Calculated properties

PBEsol run on SrCaSb4 (P-1), -0.5% biaxial strain in the (001) plane finished: N(E) within ~0.4 eV of EF = 0.319 states/eV per atom, strain energy = 0.438 meV/atom, average in-plane stress (tensile positive) = -0.456 GPa
r2SCAN run on iron cobalt germanide Fe₂CoGe (P4/mmm, #123) finished: N(E) within ~0.4 eV of EF = 0.651 states/eV per atom, spin polarization near EF = -45.56 %, largest local magnetic moment (spin contribution) = 2.896 Bohr magnetons
PBEsol run on In3VNi2Se6 (P-62m) finished: N(E) within ~0.4 eV of EF = 0.717 states/eV per atom, maximum zone-centre vibrational frequency of the computational cell = 306.2 cm^-1
PBEsol run on calcium thallium telluride CaTl₂Te₄ (Cccm, #66), constrained to the CaIn₂Te₄ lattice finished: N(E) within ~0.4 eV of EF = 0.269 states/eV per atom
HSE06 run on Ca-Ni-In compound Ca₂NiIn (P4/mmm, #123) finished: N(E) within ~0.4 eV of EF = 0.485 states/eV per atom, maximum zone-centre vibrational frequency of the computational cell = 206.4 cm^-1
r2SCAN+rVV10 run on NTe2O (P-1) finished: N(E) within ~0.4 eV of EF = 0.213 states/eV per atom
r2SCAN+rVV10 run on Mg-Cd-Pt-Au compound Mg₅CdPt₄Au₂ (I4/mmm, #139), at 10 GPa finished: N(E) within ~0.4 eV of EF = 0.218 states/eV per atom
PBEsol run on barium gold germanide BaAuGe₃ (I4mm, #107) finished: N(E) within ~0.4 eV of EF = 0.264 states/eV per atom, GH = 36.44 GPa, modulus of elasticity (Hill average) = 93.72 GPa, C11 = 110.0 GPa, C12 = 62.61 GPa, C13 = 49.73 GPa
PBEsol run on Fe4SiGe3 (Im-3m) (remark: doubtful) finished: N(E) within ~0.4 eV of EF = 0.604 states/eV per atom
HSE06 run on Mg-Y-Cu-Ni compound Mg₃Y₆Cu₂Ni (Cmmm, #65), biaxially strained by +1% in the (010) plane finished: N(E) within ~0.4 eV of EF = 0.560 states/eV per atom
OFR2 run on Sc-Ag-In compound ScAgIn (Pm, #6) finished: N(E) within ~0.4 eV of EF = 0.687 states/eV per atom
PBEsol run on Re-Co-Sn compound Re₂CoSn₃ (Cmmm, #65) finished: N(E) within ~0.4 eV of EF = 0.937 states/eV per atom
r2SCAN+rVV10 run on Y-Mn-Sn compound YMn₂Sn₂ (Fmmm, #69) finished: N(E) within ~0.4 eV of EF = 0.474 states/eV per atom, spin polarization near EF = -48.79 %, largest local magnetic moment (spin contribution) = 4.041 Bohr magnetons
SOGGA run on titanium vanadium molybdenum carbide Ti₆VMoC₄ (R3m, #160) finished: N(E) within ~0.4 eV of EF = 0.740 states/eV per atom
HSE06 run on V-Pt compound VPt₃ (Pm3̄m, #221) finished: N(E) within ~0.4 eV of EF = 0.493 states/eV per atom, spin polarization near EF = 23.95 %, largest local magnetic moment (spin contribution) = 1.916 Bohr magnetons; vs expt.: VPt3 (phase not stated): ordered moment = 1 μB (for V, 1.7 K, atomically ordered)
r2SCAN run on Mn-Co-Ga compound Mn₄CoGa (C2/m, #12) finished: N(E) within ~0.4 eV of EF = 1.140 states/eV per atom, spin polarization near EF = 2.26 %, largest local magnetic moment (spin contribution) = 2.890 Bohr magnetons
rVV10 run on TaPt₂S₅Te (Cm, #8) finished: N(E) within ~0.4 eV of EF = 0.300 states/eV per atom, GH = 23.94 GPa, modulus of elasticity (Hill average) = 60.76 GPa, maximum zone-centre vibrational frequency of the computational cell = 363.2 cm^-1, Hill-averaged Poisson ratio = 0.269
r2SCAN+rVV10 run on Mg2RuGa3 (R-3m) finished: N(E) within ~0.4 eV of EF = 0.374 states/eV per atom
r2SCAN run on Hf-Ag-Au-Zn compound Hf₃AgAu₂Zn₆ (Immm, #71) finished: N(E) within ~0.4 eV of EF = 0.385 states/eV per atom, GH = 36.21 GPa, modulus of elasticity (Hill average) = 99.32 GPa, maximum zone-centre vibrational frequency of the computational cell = 211.3 cm^-1, mixing energy relative to HfAgZn₂ and HfAuZn₂ in the Fm3̄m structure = -3.238 meV/atom, Hill-averaged Poisson ratio = 0.371
TPSS run on Ti-Hf-Al compound Ti₆HfAl (P6̄m2, #187) finished: N(E) within ~0.4 eV of EF = 1.112 states/eV per atom
r2SCAN run on Cu-Pd-Ni compound CuPdNi₂ (P2/m, #10) finished: N(E) within ~0.4 eV of EF = 0.918 states/eV per atom, spin polarization near EF = -63.70 %, maximum zone-centre vibrational frequency of the computational cell = 303.0 cm^-1, largest local magnetic moment (spin contribution) = 0.778 Bohr magnetons, mixing energy relative to PdNi and CuNi in the R3̄m structure = 13.75 meV/atom
PBEsol run on Zr-Sc-Bi compound ZrSc₇Bi₄ (I4̄2m, #121), constrained to the ZrSc₇Sb₄ lattice finished: N(E) within ~0.4 eV of EF = 0.852 states/eV per atom
BLYP run on hafnium indium nitride HfInN₂ (P4/mmm, #123) finished: N(E) within ~0.4 eV of EF = 0.279 states/eV per atom
r2SCAN run on WBiO4 (Pnc2) finished: N(E) within ~0.4 eV of EF = 0.262 states/eV per atom
LDA run on Ti2WPd (Immm) finished: N(E) within ~0.4 eV of EF = 0.604 states/eV per atom
r2SCAN+rVV10 run on Zr8Pt2CuNi (I4/mmm) finished: N(E) within ~0.4 eV of EF = 0.698 states/eV per atom, mixing energy relative to Zr₄PtCu and Zr₄PtNi in the P4/mmm structure = 6.112 meV/atom
PBEsol run on Zr₂Cu₄SiGe₃ (Amm2, #38) (remark: doubtful: it relaxed to a cell whose proportions differ from the given one's by over 8%) finished: N(E) within ~0.4 eV of EF = 0.298 states/eV per atom, GH = 50.06 GPa, modulus of elasticity (Hill average) = 134.5 GPa, maximum zone-centre vibrational frequency of the computational cell = 442.9 cm^-1, mixing energy relative to ZrCu₂Si₂ and ZrCu₂Ge₂ in the I4/mmm structure = 1.910 meV/atom, Hill-averaged Poisson ratio = 0.343
HSE06 run on lutetium scandium tin oxide Lu₂ScSn₃O₆ (C2/m, #12) finished: N(E) within ~0.4 eV of EF = 0.111 states/eV per atom
r2SCAN+rVV10 run on titanium vanadium aluminum carbide Ti₂VAlC₂ (P3m1, #156), constrained to the Ti₂NbAlC₂ lattice finished: N(E) within ~0.4 eV of EF = 0.380 states/eV per atom
HSE06 run on ZrTi4HfN6 (P3m1) finished: N(E) within ~0.4 eV of EF = 0.317 states/eV per atom
AM05+U run on gadolinium lanthanum nitride GdLaN₂ (R3̄m, #166) finished: N(E) within ~0.4 eV of EF = 0.210 states/eV per atom, spin polarization near EF = 9.09 %, largest local magnetic moment (spin contribution) = 6.891 Bohr magnetons
vdW-DF-cx run on yttrium iridium gold carbide Y₂IrAuC (P4/mmm, #123) finished: N(E) within ~0.4 eV of EF = 0.368 states/eV per atom